Computed values

Crystal; System; Method; Remark; ⁶⁹Ga quadrupole coupling constant [MHz]; Asymmetry parameter η; N↑ − N↓ in the atom's Voronoi cell [electrons]; N_s↑ − N_s↓ in the atom's PAW sphere [electrons]; net p-electron spin within the atom's projector augmented-wave sphere [electrons]; Integrated d spin density inside the atomic PAW sphere [electrons]
hexagonal gallium nitride; nitrogen-site vacancy complexed with a cadmium-on-gallium substitution, charge +1, spin 1/2, about Cs symmetry, nucleus: Ga with 4 N at 1.93 to 1.98 Å, 5.45 Å from the atom with the most spin, mean of 2 alike; HSE; this charge is never the stable one; 10.6; 0.58; 0.004; 0.001; 0.002; 0.001